formula, space group, case, functional, direction-averaged surface stress (tensile positive) [N/m]
(10-12)-oriented ErZnAl surface, P63/mmc, "top layer ZnAl, then 2 Er", r²SCAN, 0.6
hafnium pentatelluride (HfTe5), Cmcm, "(021) surface plane, top layer half a layer of Te, then half a layer of Te and Te", r²SCAN+rVV10, 0.3
rubidium hypophosphite (RbH2PO2), Pnma, "(100) surface plane, top layer H, then RbPO2", r²SCAN, -0.1
(101)-oriented Ruddlesden-Popper Ba2ZrO4 surface, I4/mmm, "top layer half a layer of O, then Ba", r²SCAN, 0.4
(100)-oriented LiInNb3Cl9 surface, P-1, "top layer Li, then In", r²SCAN, 0.1
(201)-oriented Bi4SeS5 surface, C2/m, "top layer half a layer of Se, then S", r²SCAN+rVV10, 0.3
(111)-oriented C15 LuFe2 surface, -, "top layer half a layer of Fe, then Lu", r²SCAN, 2.2
(11-2)-oriented Sc6CP2Se3 surface, C2/m, "top layer Sc, then Sc4CP2Se3", r²SCAN, 1.6
(20-1)-oriented Ni2CoSe4 surface, C2/m, "top layer Se, then Ni", r²SCAN, 2.0
Cr5Si3B, P63/mcm, "(10-10) surface, ending in Si over Cr", r²SCAN, 3.4
(100)-oriented Ti2Pd3 surface, Cmcm, "top layer Pd, then Ti", r²SCAN, 3.9
(001)-oriented AuSn4 surface, I41/a, "top layer half a layer of Au, then 2 Sn", r²SCAN, -0.1